DFT results

RuCoIrNiSi8 [P2/m] was studied in optB88-vdW (remark: doubtful: it includes the strain energy of another functional's geometry), where its energy of mixing from RuCo2NiSi8 and RuIr2NiSi8 in the Cmmm structure equals 8.781 meV/atom.